## caesium silver indium chloride double perovskite (space group Fm-3m, #225)
r²SCAN+rVV10 results
binding energy of a hydrogen-like donor: 92.94 meV
orbital radius of a hydrogen-like donor: 10.6 Å
static permittivity that screens a point charge: 7.9

## Al3O3(BO3) (space group Pm, #6)
HSE06 results
calculated least direct gap: 6.28 eV

## low-temperature tetragonal La2NiO4
HSE06 results
calculated least direct gap: 4.00 eV
density: 6.99 g/cm³
energy above competing phases: 26 meV/atom
lab value: La2NiO4 (Fmmm): density = 7.02 g/cm³ (powder, 298 K, from literature cell parameters, X-ray density)

## InGaAs2 (space group Pca21, #29)
r²SCAN+rVV10 results
formation energy: -0.39 eV per atom